{"formula": "hexagonal VHfS2Te2", "sg": "P-6m2", "xc": "LDA (VWN)", "density of states within about 0.2 eV of the Fermi energy [states/eV per atom]": 0.565, "electron spin polarization in an energy window around E_F [%]": 9.38, "maximum site-projected spin moment [μB]": 0.715}
{"formula": "tetragonal ordered Cs0.25K0.25Rb0.5MgP", "sg": "I4mm", "xc": "DFT-PBEsol", "mean atomic volume [Å³/atom]": 26.4}
{"formula": "trigonal SnTiS4", "sg": "P-3m1", "xc": "SOGGA11-X", "calculated band-gap energy [eV]": 2.85}
{"formula": "tetragonal ordered Sn0.8Ge0.2Te", "sg": "I4", "xc": "DFT-HSE06", "mean atomic volume [Å³/atom]": 31.4}
{"formula": "tetragonal ordered Mg3Ga0.5Al0.5", "sg": "P4/mmm", "xc": "DFT-r2SCAN", "electrical resistivity at 300 K [μΩ-cm]": 7.4}
{"formula": "rhombohedral AlBAs2", "sg": "R3m", "case": "at a pressure of 20 GPa", "xc": "PBE0", "calculated band-gap energy [eV]": 1.21}
{"formula": "TiAu5", "sg": "Cmmm", "case": "at 10 GPa", "xc": "CHGNet 0.3.0 (machine-learned potential)", "mean atomic volume [Å³/atom]": 16.6}
{"formula": "rhombohedral AgAuBr6", "sg": "R-3", "xc": "DFT-r2SCAN", "ΔE_f [eV/atom]": -0.26}